| formula | system | method | remark | theoretical mean energy of the majority-spin Se p level in the gap (above the valence band edge) [eV] | theoretical bottom of the majority-spin Se p level in the gap (above the valence band edge) [eV] | theoretical top of the majority-spin Se p level in the gap (above the valence band edge) [eV] | filling of the majority-spin Se p level in the gap [%] | share on Se of the majority-spin Se p level in the gap [%] |
|---|---|---|---|---|---|---|---|---|
| AlN (P63mc) with Se on 2.78% of the N sites (1.3×10²¹ cm⁻³) | periodic array of neutral dopants, at the undoped r2SCAN lattice, site symmetry m, no spin-orbit coupling | HSE06 on r²SCAN geometries | not checked against measurements | 0.09 | 0.01 | 0.19 | 100 | 27 |